[optPBE-vdW] CuPd2Fe [P4/mmm], (110)-oriented surface, 7.7 Å slab: net moment = 0.89 μB/atom
[PBEsol] Ir3Cr [Pm-3m], (111)-oriented surface, 4.4 Å slab: net moment = 0.00 μB/atom
[PBEsol] CoFeTi2Sb2 [I-42d]: net moment = 0.15 μB/atom
[r²SCAN+rVV10] CoWGe [P-62m], (10-10)-oriented surface, 5.2 Å slab: net moment = 0.59 μB/atom
[MVS] Ru2Cr [P6_3/mmc], (10-10)-oriented surface, 14.2 Å slab (remark: doubtful): net moment = 0.23 μB/atom
[PBEsol] NiMg2S2O2 [Cmmm]: net moment = 0.05 μB/atom
[r2SCAN] Ga2Mn2Si [P-3m1], (10-10)-oriented surface, 10.4 Å slab: net moment = 1.09 μB/atom
[r2SCAN] BaFe2P2O8 [R-3]: net moment = 0.62 μB/atom
[HSE06] FeReP, (010)-oriented slab, ~8 Å thick, outermost Fe replaced by Cr: net moment = 0.79 μB/atom
[r2SCAN] L12 Pb3U (remark: not the ground state): net moment = 0.71 μB/atom
[r²SCAN+rVV10] Mn3Si4 [I4/mmm], (001)-oriented surface, 9.2 Å slab: net moment = 0.24 μB/atom
[HSE06] CuNi3Pt2 [P4/mmm]: net moment = 0.66 μB/atom
[LDA] FeTaSi [Pnma], (100)-oriented surface, 9.2 Å slab (remark: doubtful: the result may owe much to the strain of another method's geometry): net moment = 0.13 μB/atom
[r2SCAN] Mn3Zr3Ge2Si [P-62m]: net moment = 0.91 μB/atom
[PBEsol] Ni5Co [P2/m]: net moment = 0.79 μB/atom
[HSE06] CoNi3Cu2 [P-3m1], (0001) surface, 6.1 Å film (remark: doubtful): net moment = 0.64 μB/atom